DFT results

| crystal | symmetry | functional | result |
|---|---|---|---|
| TiSi2O6 | C2/c | Boltzmann equation in r2SCAN | proportion of κL due to wave-like phonon tunnelling at room temperature (Boltzmann equation, r2SCAN) 4.52 %; mean fractional phonon linewidth at room temperature from r²SCAN Boltzmann transport calculations 1.21 %; average κL (r2SCAN, 300 K) 10.15 W/m-K |
| GaBe2CuTe4 | I-42m | Boltzmann equation in r2SCAN+rVV10 | proportion of κL due to wave-like phonon tunnelling at room temperature (Boltzmann equation, r2SCAN) 0.32 %; r2SCAN Boltzmann-transport lattice thermal conductivity anisotropy (highest/lowest direction) at room temperature 1.19; 300 K lattice thermal conductivity (LTC) in the lowest-κ direction from r2SCAN Boltzmann transport calculations 18.94 W/m-K; mean fractional phonon linewidth at room temperature from r²SCAN Boltzmann transport calculations 0.64 %; average lattice thermal conductivity at room temperature from the Boltzmann transport equation with r2SCAN 21.37 W/m-K |
| Zr7Ca2O16 | R-3 | Boltzmann equation in r2SCAN | proportion of κL due to wave-like phonon tunnelling at room temperature (Boltzmann equation, r2SCAN) 16.50 %; r2SCAN Boltzmann-transport lattice thermal conductivity anisotropy (highest/lowest direction) at room temperature 1.04; lattice thermal conductivity along the least conductive direction at room temperature (r2SCAN) 4.54 W/m-K; mean fractional phonon linewidth at room temperature from r²SCAN Boltzmann transport calculations 2.80 %; average lattice thermal conductivity at room temperature from the Boltzmann transport equation with r2SCAN 4.66 W/m-K |
| zincblende MgTe | - | Boltzmann equation in r2SCAN+rVV10 | proportion of κL due to wave-like phonon tunnelling at room temperature (Boltzmann equation, r2SCAN) 0.73 %; r2SCAN Boltzmann-transport lattice thermal conductivity anisotropy (highest/lowest direction) at room temperature 1.00; 300 K lattice thermal conductivity (LTC) in the lowest-κ direction from r2SCAN Boltzmann transport calculations 15.26 W/m-K; mean fractional phonon linewidth at room temperature from r²SCAN Boltzmann transport calculations 0.83 %; average lattice thermal conductivity at room temperature from the Boltzmann transport equation with r2SCAN 15.26 W/m-K; average lattice thermal conductivity at room temperature for a grain size of 20 nm (r2SCAN+rVV10) 2.94 W/m-K |
| TiPr3Sb5 | P6_3/mcm | Boltzmann equation in r2SCAN | proportion of κL due to wave-like phonon tunnelling at room temperature (Boltzmann equation, r2SCAN) 10.00 %; mean fractional phonon linewidth at room temperature from r²SCAN Boltzmann transport calculations 1.40 % |
| InBaGeH | P3m1 | Boltzmann equation in r2SCAN | proportion of κL due to wave-like phonon tunnelling at room temperature (Boltzmann equation, r2SCAN) 1.35 %; r2SCAN Boltzmann-transport lattice thermal conductivity anisotropy (highest/lowest direction) at room temperature 1.31; 300 K lattice thermal conductivity (LTC) in the lowest-κ direction from r2SCAN Boltzmann transport calculations 3.85 W/m-K; mean fractional phonon linewidth at room temperature from r²SCAN Boltzmann transport calculations 1.30 %; average lattice thermal conductivity at room temperature from the Boltzmann transport equation with r2SCAN 4.65 W/m-K |
| IrY6O12 | R-3 | Boltzmann equation in r2SCAN | proportion of κL due to wave-like phonon tunnelling at room temperature (Boltzmann equation, r2SCAN) 8.15 %; mean fractional phonon linewidth ⟨Γ/ω⟩ at room temperature from r²SCAN 2.1 % |
| Mg2SnGeP4 | I-4 | Boltzmann equation in r2SCAN+rVV10 | proportion of κL due to wave-like phonon tunnelling at room temperature (Boltzmann equation, r2SCAN) 0.60 %; maximum-to-minimum directional phonon thermal conductivity ratio at room temperature from vdW-corrected r²SCAN 1.09; lattice thermal conductivity along the least conductive direction at room temperature (dispersion-corrected r2SCAN) 16.93 W/m-K; mean relative phonon linewidth at room temperature (dispersion-corrected r2SCAN) 0.8 %; average lattice thermal conductivity at room temperature from the Boltzmann transport equation with r2SCAN 17.42 W/m-K |